| compound | functional | zero-point energy change on adsorption [eV] | net Bader charge on the adsorbate [e] | work function change on adsorption (one adsorbate per 1.0 nm²) [eV] | highest harmonic wavenumber of the adsorbate [cm-1] |
|---|---|---|---|---|---|
| CH2CHCCH on Al-terminated NiAl(100) | rev-vdW-DF2 | 0.02 | -2.92 | -0.13 | 2983 |